Computed values

compound, theory, remark, 0 K thermochemical limit for the reaction [eV]
the gas-phase dissociative ionization e⁻ + Zr(CH2tBu)Cl3 → Zr(CH2tBu)Cl2 + Cl⁺ + 2 e⁻, PBE0-D3(BJ)//ωB97X-D3(BJ), not checked against measurements, 18.05